Q: What does transition-state theory on optB88-vdW//r²SCAN+rVV10 give for the reaction Hf(NEtMe)4 → C12H31HfN4* + H* (by C-H scission; Hf(NEtMe)4 = tetrakis(ethylmethylamido)hafnium) at a full inhibitor layer of butanethiol (bound by BuSH → C4H9* + S* + ½ H2; 2.7 per nm²), less one molecule per cell, on clean (110) facet of W (1.48 nm² supercell, gas pressure 10 Pa) (remark: not checked against measurements; a product has no bond to the surface, and might desorb; with estimated vibrations)?
A: The log kb (base 10, backward reaction, s⁻¹) at 250 °C is 11.3.

Task: estimate the r²SCAN-D4//ωB97X-D3(BJ) result for the gas-phase dissociative electron attachment e⁻ + AlMe3(C2H4) → AlMe2(C2H4)⁻ + CH3 (remark: not checked against measurements).
Answer: thermochemical reaction threshold ΔE(0 K) 1.20 eV

Q: What does optB86b-vdW on r²SCAN geometries give for gold incorporated on the aluminum sublattice (Au_Al) in titanium aluminum nitride (TiAlN2) [I41/amd] (ordered phase of the alloy) (remark: not checked against measurements)?
A: The Au impurity formation energy, referenced to bulk Au and bulk Al is 6.96 eV.

Q: What does PBEsol on rescaled r²SCAN geometries give for a freestanding 0.55-nm-diameter nanowire oriented along the [10-10] direction of osmium (Os) [P63/mmc] (8 atoms per period) (remark: not checked against measurements)?
A: The excess energy with respect to bulk at 0 K is 2.622 eV per atom and the excess energy per unit nominal surface area at 0 K is 4.13 J/m².

Q: What does scalar-relativistic r²SCAN give for an isolated neutral Ar–Ba atom pair (most stable electronic state found, plus sign indicates excess positive charge on the Ba side)?
A: The dipole moment at a separation of 2 Å is -0.26 D, the dipole moment at a separation of 2.2 Å is -0.78 D, the dipole moment at a separation of 2.4 Å is -1.33 D, the dipole moment at a separation of 2.6 Å is -1.78 D, the dipole moment at a separation of 2.8 Å is -2.06 D and the dipole moment at a separation of 3 Å is -2.17 D.

Task: estimate the RPBE-D3//r²SCAN+rVV10 result for atomically adsorbed oxygen on bare α-MoO3(010) (coverage of 0.77 × 10¹⁴ cm⁻²) (remark: not checked against measurements).
Answer: adsorption energy, negative when adsorption is favourable -1.91 eV and adsorption energy with respect to 1/2 O2(g) 0.99 eV

Task: estimate the HSE06 result for a nitrogen self-interstitial (N_i) in wurtzite gallium nitride (charge +2, spin 1/2, about C1 symmetry, nucleus: Ga with 4 N at 1.88 to 2.05 Å, 2.7 Å from the atom with the most spin) (remark: the isotropic part lacks core polarization).
Answer: principal value of A(⁶⁹Ga) closest to zero 42.2 MHz, gallium-69 hyperfine parameter along the principal axis of second-strongest coupling 42.5 MHz and largest-magnitude principal value of the ⁶⁹Ga hyperfine tensor 102 MHz

Q: What does scalar-relativistic ωB97M-V give for an isolated neutral Cr–Se atom pair (lowest electronic state found, head-on collision, vs. center-of-mass energy) (remark: not checked against measurements)?
A: The closest-approach distance at 1000 eV is 0.547 Å and the closest-approach distance at 3000 eV is 0.3842 Å.

Task: estimate the r²SCAN+rVV10 result for a slab model of the monoclinic ZrO2 (111) surface (P21/c, free-standing, 2 cation layers) (4 H2O(ads) per side per cell, cell area 49 Å²) (remark: not checked against measurements).
Answer: average bond length of 3-fold coordinated surface O 2.12 Å, mean Bader charge of 3-coordinate oxygen at the surface -1.31 e, average bond length of 4-fold coordinated surface O 2.19 Å, mean Bader charge of 4-coordinate oxygen at the surface -1.35 e, ⟨M–OH⟩ bond length for surface OH on 1 metal center 2.13 Å and mean QTAIM charge of surface OH with 1 nearest-neighbour cation -0.70 e

Task: estimate the rev-vdW-DF2 result for Sb_3 cluster on α-cristobalite SiO2(101) with 4.9 single silanols per nm² (lowest total energy among the structures sampled, no cluster-surface reaction) (remark: the same calculation in r2SCAN+rVV10 missed its lab check; the flat form isn't level).
Answer: island binding energy per atom with respect to well-separated adatoms (> 0 if bound) 1.86 eV, detachment energy of one atom to an isolated adatom 2.27 eV and per-atom atomisation energy of the adsorbed cluster into gas-phase atoms, leaving the clean slab 2.05 eV

Task: estimate the r²SCAN+rVV10 result for rhodium cluster (n = 5) on a monolayer MoSe2 support (lowest total energy among the structures sampled, no cluster-surface reaction) (remark: this method missed its lab check; rests on an intact structure that is metastable against reacting with the surface).
Answer: energy to split into supported clusters of 3 and 2 atoms 2.21 eV

Task: estimate the rev-vdW-DF2//r²SCAN+rVV10 result for the reaction [CH3O3S]* + MoO2Cl2 → Cl* + [CH3O3S]MoO2Cl at a full inhibitor layer of methanesulfonic acid (bound by MeSO3H + OH* → CH3SO3* + H2O; 3.6 per nm²) on amorphous Al2O3 with 7.2 OH/nm² (1.11 nm² periodic slab model) (remark: not checked against measurements; one patch of a glass that a learned potential made; the slab has a lower form).
Answer: E(separated products) − E(separated reactants) 0.91 eV

Q: What does r²SCAN give for tetragonal (P42/nmc) ZrO2 doped with V on 12.5% of the cation sites and charge-compensating vacancies on 3.12% of the cation sites (fully relaxed, single Zr27V4O64 SQS) (remark: not checked against measurements; the tetragonal cell is distorted, and is tetragonal only on average)?
A: The calculated electronic band gap (counting any defect levels) is 2.46 eV.

Q: What does dielectric-dependent range-separated hybrid r²SCAN give for an adatom of O on free-standing monolayer ZrNCl (β) (remark: the same atoms are lower as another defect; one charge is never the lowest in HSE06 (negative U); such values missed their lab check)?
A: The acceptor ionization energy (-/0) is 3.18 eV, the (-/0) CTL below the CBM is 0.70 eV and the defect level ε(0/-1) with respect to the vacuum level is -4.79 eV.

Q: What does harmonic transition-state theory on r²SCAN+rVV10//rev-vdW-DF2 give for the dissociation of adsorbed CHCN into adsorbed CH and CN on the Al-terminated RuAl(100) surface (remark: the same calculation in rev-vdW-DF2 missed its lab check on barriers)?
A: The log₁₀ of the forward rate constant kf (s⁻¹) at 200 °C is -6.9, the log₁₀ of the forward rate constant kf (s⁻¹) at 300 °C is -3.5, the log₁₀ of the forward rate constant kf (s⁻¹) at 400 °C is -1.1 and the log10(k_rev/s⁻¹) at 300 °C, per site at unit coverages is 4.0.

Q: What does transition-state theory on ωB97M(2)//PBE0-D3(BJ) give for the gas-phase reaction ReO3Me + H2O → ReO3(OH) + CH4 (remark: not checked against measurements; the barrier from the reactants' complex may be much higher)?
A: The log10 of the reaction frequency per molecule (s⁻¹) in 100 Pa of co-reactant at 200 °C is -13.8, the log10 of the reaction frequency per molecule (s⁻¹) in 100 Pa of co-reactant at 300 °C is -10.9 and the log10 of the reaction frequency per molecule (s⁻¹) in 100 Pa of co-reactant at 400 °C is -8.9.